First-principles data

Within r²SCAN+rVV10, Pr$_3$SnTe$_2$(10$\bar{1}$) surface (space group C2/c) is found to have a work function of 3.35 eV. Within DFT (r2SCAN), the (10-13) surface of TmTaB4 (space group P6/mmm) is found to have a work function of 3.80 eV. Within DFT (r2SCAN), the (0001) surface of Zr5ZnSn3 (space group P63/mcm) is found to have a work function of 3.43 eV. The (111) surface of Ta3NbB (space group Cmcm) was studied in r²SCAN+rVV10, where its work function equals 4.69 eV. Within DFT (r2SCAN), PZr$_3$(211) surface (space group P4$_2$/n) is found to have a work function of 3.79 eV. Within DFT (r2SCAN), TiW$_5$(110) surface (space group Cmmm) is found to have a work function of 4.03 eV. Within DFT (r2SCAN), Hf$_2$Se(0001) surface (space group P6$_3$/mmc) is found to have a work function of 4.91 eV. The (60-1) surface of Fe13Ge2 (space group C2/m) was studied in DFT (r2SCAN), where its work function equals 4.70 eV. Within DFT (r2SCAN), the (211) surface plane of L21 PrAg2In is found to have a work function of 3.53 eV. Within DFT (r2SCAN), Mn$_6$Si$_6$Tm(10$\bar{1}$1) surface (space group P6/mmm) is found to have a work function of 4.63 eV. Within DFT (r2SCAN), Au$_4$MgSc$_3$(01$\bar{1}$5) surface (space group R$\bar{3}$m) is found to have a work function of 3.45 eV. Mg$_2$PdSr(010) surface (space group Cmcm) was studied in r²SCAN+rVV10, where its work function equals 2.57 eV. Within DFT (r2SCAN), the (211) surface of FeGa (space group P4/mmm) is found to have a work function of 4.49 eV. Within r²SCAN+rVV10, the (101) surface of Li2CuSn2 (space group I41/amd) is found to have a work function of 3.82 eV. Within DFT (r2SCAN), the (321) surface of Sc12Ni6Si (space group Im-3) is found to have a work function of 3.46 eV. The (010) surface of Ta3Al (space group Cmcm) was studied in DFT (r2SCAN), where its work function equals 4.78 eV. Ca$_3$OZn(100) surface (space group Imma) was studied in DFT (r2SCAN), where its work function equals 2.63 eV. The (100) surface of Ho2Al2Ge3 (space group C2/m) was studied in DFT (r2SCAN), where its work function equals 4.04 eV. Be$_2$IrTi(211) surface (space group Fm$\bar{3}$m) was studied in DFT (r2SCAN), where its work function equals 4.34 eV. The (111) surface of Ru3Ge7 (space group Im-3m) was studied in DFT (r2SCAN), where its work function equals 4.60 eV. CuIrLa$_2$(101) surface (space group P2$_1$/m) was studied in DFT (r2SCAN), where its work function equals 2.57 eV. D019 GeMn$_3$(30$\bar{3}$1) surface was studied in DFT (r2SCAN), where its work function equals 4.26 eV. NaTl(101) surface (space group Cmcm) was studied in r²SCAN+rVV10, where its work function equals 3.17 eV. Ge$_2$Zr$_3$(111) surface (space group P4/mbm) was studied in DFT (r2SCAN), where its work function equals 4.06 eV.